We ran PBEsol on the (100) surface of SrPd2Si2 [I4/mmm] (10.7 Å film) and found that its electronic density of states near the Fermi level (within about 0.2 eV) is 0.560 states/eV per atom.